Computed values

Crystal & Symmetry & Case & Theory & Density of states N(E) averaged over approximately E$_{F}$ ± 0.4 eV [states/eV per atom] \\
\hline
Au$_{12}$WMg$_{3}$ & P4/mmm & - & TPSS & 0.578 \\
Cu$_{2}$CaO$_{3}$ & Pmmn & +1% (001) biaxial strain & optB86b-vdW & 0.292 \\
NbSi6C3Ge4 & R3m & - & GFN1-xTB (tight binding) & 0.532 \\
La12CoAuIn4 & P-62m & - & r2SCAN+rVV10 & 1.071 \\